Computed values

## Ba2Ag4BiAs3 (space group P-4m2), neutral Ag interstitial, 30-atom cell, from the pure elements
PBEsol results
energy of formation: 1.43 eV